Calculated properties

As measured, unstrained HfN (Fm-3m) has a band gap of 0 eV (a metal, no gap). Within GGA-PBE, delta-HfN (-1.5% (001) biaxial strain) is found to have a calculated band gap of 0.00 eV. As measured, unstrained HfS2 (P-3m1) has a band gap of 1.96 eV (indirect). 1T-HfS2 (P-3m1) (-1% biaxial strain in the (0001) plane) was studied in GLLB-SC, where its calculated band gap equals 1.72 eV. Measurements on In2O3 (R-3c) find an optical gap of 3.7 eV (corundum (α)). rh-In2O3 was studied in GGA-PBEsol, where its calculated band gap equals 0.86 eV. Within optB88-vdW, PtNiGeSi (P21/m) (+2.25% shear strain between [001] and [010]) is found to have a calculated band gap of 0.00 eV.